{"compound": "amorphous indium-zinc oxide (2:1 In:Zn)", "system": "In atom (bonded to 6 O; 3.71 Å from the defect) at interstitial H (charge -1; as H on metal; nearest metals In at 1.8 Å, In at 2.1 Å, In at 2.4 Å, Zn at 3.0 Å and Zn at 3.1 Å)", "method": "r2SCAN", "remark": "not checked against measurements; a learned potential made the glass; usually not the lowest form at this charge; without the cell's charged background, about 0.2 eV higher per unit of positive charge; with the core hole its sign may differ", "initial-state In 1s core-level binding energy shift relative to the In average in the defect-free film [eV]": 0.09, "defect-induced initial-state shift in the In 1s binding energy of the same atom [eV]": 0.07}
{"compound": "AsGa", "system": "defect pair of a vacant Ga site and interstitial H, energetically preferred configuration in each charge state", "method": "DD-r2SCAN", "remark": "the spin is unsure", "trap level Et − Ev (0/-1) [eV]": 0.26, "d(ET − EV)/dp, 0/-1 level [meV/GPa]": -8, "pressure dependence of the (0/-1) level depth below EC, d(EC − ET)/dP [meV/GPa]": 121}
{"compound": "CH3CH(CH3)OH on CH2CHCH2-precovered Rh(111) (3.0 CH2CHCH2/nm²)", "system": "in-plane cell area 1.01 nm²", "method": "rev-vdW-DF2", "sum of net atomic Bader charges over the adsorbate [e]": -0.07, "Δφ on adsorption [eV]": 0.16, "harmonic ν_max of the adsorbate [cm⁻¹]": 3301}
{"compound": "Pca2_1 Hf0.5Zr0.5O2 (001) slab in vacuum (3 cation layers)", "system": "polar axis: c, ordering: alternate Hf and Zr planes, adsorbates per 26 Å²: 1 OH⁻ on positive face, 1 H⁺ on negative face", "method": "r2SCAN+rVV10", "remark": "not checked against measurements; the bare film is only metastable", "E(products) − E(reactants) per pair of charges put on the faces when the bare slab takes up H2O [eV]": -3.560}
{"compound": "production of SiH3⁻ plus TaF4 by dissociative attachment of a free electron to vapor-phase Ta(SiH3)F4", "method": "CCSD(T)//ωB97X-D3(BJ)", "remark": "not checked against measurements", "0 K thermochemical threshold energy [eV]": 0.94}
{"compound": "Si", "system": "defect pair of a substitutional S atom and a substitutional Te atom, charge +1, spin 1/2, about Cs symmetry, nucleus: Si with 4 Si at 2.35 to 2.37 Å, 3.75 Å from the atom with the most spin, mean of 2 alike", "method": "HSE06", "remark": "probably depends on the cell's size; sensitive to the k-mesh; the isotropic part lacks core polarization", "²⁹Si isotropic hyperfine coupling constant [MHz]": -17.7, "silicon-29 dipolar hyperfine coupling constant (A∥ − A_iso)/2 [MHz]": -0.82}
{"compound": "amorphous InGaZnO_x (In/Ga/Zn molar ratio 3/1/1)", "system": "O atom (neighbours Ga at 1.86 Å (which has 4 O), In at 2.03 Å (4 O), Zn at 2.07 Å (4 O); 2.88 Å from the defect) at an O vacancy (charge +2; the missing O was bonded to 4 In; nearest metals In at 2.2 Å, In at 2.5 Å, In at 2.6 Å, In at 2.7 Å and In at 3.1 Å)", "method": "LAK with a full core hole on r2SCAN geometries", "remark": "such values missed their lab check; a learned potential made the glass", "shift in the O K-edge absorption threshold with respect to the same atom without the defect [eV]": -1.42, "ΔE_centroid (O K-edge XAS, relative to the same atom without the defect) [eV]": -0.26}
{"compound": "adsorbed Si3H8 reacting with adsorbed Cl to give adsorbed SiH3SiH2SiH2 plus adsorbed HCl on the Si-terminated (110) surface of Mo3Si precovered with 8.9 Cl per nm²", "system": "in-plane cell area 1.35 nm²", "method": "rev-vdW-DF2", "remark": "the barrier may be too high, as the path starts above the reactants' lowest state; the layer rearranges into a higher form than its reference, and a lower one may exist", "breaking Si-H bond distance at the TS [Å]": 1.89, "forming H-Cl bond distance at the TS [Å]": 1.45, "modulus of the imaginary harmonic frequency of the transition structure on a rigid slab [cm⁻¹]": 550, "Bader charge on the adsorbate in the transition state (net) [e]": -0.23, "zero-point energy correction to the forward activation energy [eV]": -0.09}
{"compound": "chlorinated monoclinic HfO2(-111) with 2.3 terminal Cl per nm² and 6.9 bridging Cl per nm²", "system": "one impact of a neutral 15 eV Ar atom, incident along the normal, aimed at a point 0.1 Å from the highest Hf atom, on a line that passes 0.10 Å from Hf at the top and 1.27 Å from O 1.5 Å below the top, slab at 0 K, depths below the host's highest atom, negative above it", "method": "r2SCAN molecular dynamics", "remark": "one trajectory, not a mean", "potential energy change at 161.4 fs [eV]": 5.47, "potential energy change at 203.4 fs [eV]": 6.01}
{"compound": "reaction Ir(acac)3* + H* → Ir(acac)2* + Hacac* on Ir(211) precovered with 5.5 H per nm²", "system": "1.82 nm² cell, Hacac: acetylacetone (enol), acac: acetylacetonate", "method": "optB88-vdW//rev-vdW-DF2", "remark": "the same calculation in rev-vdW-DF2 missed its lab check on clean surfaces' barriers; the barrier may be too high, as the path starts above the reactants' lowest state; the path may rise further; only an estimate, as no saddle converged", "ETS − EIS, with the reactants adsorbed separately as the initial state [eV]": 2.28}
{"compound": "ordered Mg0.75Cd0.25Te", "space_group": "P-43m", "system": "K substitutional on Cd, alloy with ordered site occupancies", "method": "r2SCAN+rVV10", "potassium Bader net charge at a total defect charge of -1 [e]": 0.77}
{"compound": "AlRh", "space_group": "Pm-3m", "system": "pure shear stress on the (110) plane in the [001] direction", "method": "r2SCAN", "volumetric strain at a shear strain of 1.4% [%]": 0.0, "volumetric strain at a shear strain of 3.5% [%]": 0.1, "volumetric strain at a shear strain of 7% [%]": 0.4, "volumetric strain at a shear strain of 10.5% [%]": 0.8, "volumetric strain at a shear strain of 14% [%]": 1.4, "volumetric strain at a shear strain of 17.5% [%]": 2.1}
{"compound": "α-cristobalite SiO2(101) with 4.9 single silanols per nm²", "system": "band of the rock of CH3 bonded to C (mixed with the skeletal bend at N bonded to two C and Hf; the 7th highest in wavenumber of 7 such; one mode per cell) at the reacting site after the step O-H* + Hf(NEt2)4 → O-Hf(NEt2)3* + HNEt2, 1.6 nm² cell", "method": "PBEsol", "remark": "such values missed their lab check in r2SCAN+rVV10; the product may have lower forms; less sure, as it couples to atoms that were held", "ω_harm [cm⁻¹]": 355}
{"compound": "protolysis transition state (RhF6 + HN(CH3)2 → Rh(N(CH3)2)F5 + HF, gas phase)", "system": "doublet pathway", "method": "ωB97X-D3(BJ)", "remark": "spin-contaminated", "H-F distance (forming bond) [Å]": 0.97, "Mayer bond order (MBO) of the H–F bond being formed": 0.85}
{"compound": "Ni3Si", "space_group": "Pm-3m", "system": "Be substitutional on Si, Δμi ≤ 0 and vacancy E_f ≥ 0 as the only bounds on the rich limits, no limits from other compounds", "method": "optB86b-vdW on r2SCAN geometries", "remark": "not checked against measurements", "Be impurity formation energy in the Ni-rich limit, referenced to bulk Be [eV]": -0.63, "Be impurity formation energy in the Si-rich limit, referenced to bulk Be [eV]": 1.18}
{"compound": "gaseous SiFBr", "system": "name: bromofluorosilylene", "method": "binary-encounter-Bethe (BEB) theory on G0W0 levels//ωB97X-D3(BJ)", "remark": "not checked against measurements", "total electron-impact ionization cross section at 12 eV [Å²]": 0.411, "total electron-impact ionization cross section at 15 eV [Å²]": 1.61, "total electron-impact ionization cross section at 20 eV [Å²]": 3.56, "total electron-impact ionization cross section at 30 eV [Å²]": 6.15, "total electron-impact ionization cross section at 50 eV [Å²]": 8.04, "total electron-impact ionization cross section at 70 eV [Å²]": 8.33}
{"compound": "(2×1)-reconstructed Si0.5Ge0.5(100) surface with each dimer atom terminated by one hydrogen atom", "system": "etch step (*Si)2Si(OH)2 + H2O(g) + H2O(g) → (*Si)Si(OH)3 + *SiH + H2O(g) (H2O breaking the Si-Si back bond, with a second H2O as the proton's relay; once the site has reacted with 1 H2O), initial d(Si–O) = 1.64 and 1.65 Å, d(Si–Si) = 2.36 and 2.36 Å at the reacting Si, 2.36 Å bond cleaved, 1.22 nm² supercell", "method": "rev-vdW-DF2//r2SCAN+rVV10", "remark": "r2SCAN+rVV10 missed its lab check on barriers; one random arrangement of the alloy", "intrinsic activation barrier (referenced to the adsorbed reactants) [eV]": 1.49, "ΔE‡ measured from the separated reactants [eV]": 0.44, "reverse barrier height measured from the adsorbed product state [eV]": 1.43}
{"compound": "β-Si3N4(0001) (clean, reconstructed surface)", "system": "one impact of a neutral 25 eV O atom, normal impact, 0.1 Å off the highest Si site, straight-line path 0.10 Å from an Si 0.6 Å beneath the top and 1.66 Å from an N at the top, slab temperature 0 K", "method": "r2SCAN+rVV10 on r2SCAN geometries", "remark": "not checked against measurements; one trajectory, not a mean", "net energy change of the relaxed slab plus any departed species at rest, relative to the pristine slab and the free projectile [eV]": 3.57}
{"compound": "baddeleyite (O2Zr)", "system": "defect pair of a Hf substitutional on Zr and a N substitutional on O, charge +4, at a 3-fold site of O, C1 symmetry, atom: the defect's N, with 2 O, 1 Hf and 1 Zr as neighbours", "method": "r2SCAN", "largest principal self-force constant with all other atoms frozen [eV/Å²]": 42.9, "self-force constant along the middle principal axis with the rest of the lattice frozen [eV/Å²]": 29.5, "on-site IFC (softest axis, other atoms fixed) [eV/Å²]": 4.95}
{"compound": "single Bi atom adsorbed at the B step edge (triangular microfacet) of Ru(0001)", "method": "transition-state theory on r2SCAN+rVV10 with PBEsol's prefactor", "remark": "this method missed its lab check on barriers; the slab's magnetism may be an artefact", "hopping rate per path along the step edge, at its foot, at 25 °C [s⁻¹]": 20000, "hopping rate per path along the step edge, at its foot, at 100 °C [s⁻¹]": 730000, "hopping rate per path along the step edge, at its foot, at 250 °C [s⁻¹]": 4.4e+07, "hopping rate per path along the step edge, at its foot, at 400 °C [s⁻¹]": 4.2e+08}
{"compound": "near-interface oxygen vacancy at Al2O3/4H-SiC(0001)", "system": "3.4 Å into the amorphous Al2O3 from interface 1, the Si face, (0001), of 4H-SiC against Al2O3, total charge +1, reaction: H in the O vacancy → the vacancy + H on a nearby anion", "method": "r2SCAN + harmonic transition-state theory", "remark": "one path at one site in one model; may include a change elsewhere in the stack; more than one step, with one saddle converged; only H's modes are counted; no tunnelling; not checked against measurements", "ratio of forward rate constants for H and D, kf(H)/kf(D), at 125 °C": 2.1, "ratio of forward rate constants for H and D, kf(H)/kf(D), at 400 °C": 1.7}
{"compound": "cubic Dy2O3", "system": "Pt substitutional on Dy, 24d site, coordinated by 6 O at 2.28 Å on average, elemental reservoirs", "method": "HSE06", "remark": "a hybrid suits this metal reservoir poorly; the guest's 4f shell is frozen; not checked against measurements", "formation energy E_f of the defect with charge -3 for a Fermi level at the top of the valence band [eV]": 19.88}
{"compound": "α-Al2O3(0001) after hydroxylation, with 5.1 OH/nm² in terminal and 5.1 OH/nm² in bridging positions", "system": "N atom (in C2H8N, which has no bond to the surface; bonded to 2 H and 2 C; donating 2 H bonds to O) of reacted HNMe2 (turned into C2H8N (with H from the slab, with no bond to the surface)), 0.73 nm⁻² coverage", "method": "PBEsol ΔSCF on r2SCAN+rVV10 geometries", "remark": "other products may be lower", "N 1s binding energy (referenced to the vacuum level of the adsorbate-free surface, calibrated to one measured line) [eV]": 407.42}
{"compound": "Y/P-codoped HfO2 in the antipolar Pbca phase, 6.25 cation% Y and 6.25 cation% P", "system": "zero external stress, random alloy modelled by one Hf28Y2P2O64 SQS", "method": "LDA", "remark": "not checked against measurements", "short lattice constant of the pseudocubic cell [Å]": 5.017, "middle pseudocubic lattice parameter [Å]": 5.027, "pseudocubic long-axis length [Å]": 5.171}